Computed values

crystal & space group & system & functional & remark & As 3d core-level shift relative to the perfect crystal [eV] \\
\hline
zinc-blende GaAs & F-43m & Bi on Ga's site, charge +2, atom: As with 3 Ga at 2.48 Å and 1 Bi at 2.70 Å, 2.7 Å from the defect & HSE06 ΔSCF on r2SCAN geometries & such values missed their lab check; one k-point can split like atoms by about 0.3 eV & 0.94 \\